First-principles data

Si (elemental silicon) in R-3
functional: GGA-PBE
magnetic moment: 0.00 μB per atom

NaAlTe2 in Pna21
functional: HSE
magnetic moment: 0.00 μB per atom

La3Pd4Ge4 in Immm
functional: GGA-PBEsol
magnetic moment: 0.00 μB per atom

EuNiSn2 in Cmcm
functional: r²SCAN
magnetic moment: 0.00 μB per atom

SrCaCu in P-62m
functional: r²SCAN
magnetic moment: 0.00 μB per atom

ScRhS3 in R-3
functional: r²SCAN
magnetic moment: 0.00 μB per atom

HfPt in Pmma
functional: GGA-PBE
magnetic moment: 0.00 μB per atom

cotunnite-type PbBr2 in Pnma
functional: optB86b-vdW
magnetic moment: 0.00 μB per atom